First-principles data

DFT-r2SCAN predicts that Zr at the bcc Mo Σ19 (116)[1-10] symmetric tilt boundary (Mo substitutional site, 2.6 Å off the boundary plane, 1 solute/0.61 nm²) (remark: this method missed its lab check) has a segregation energy from a substitutional site in bulk Mo (negative if bound) of -0.44 eV.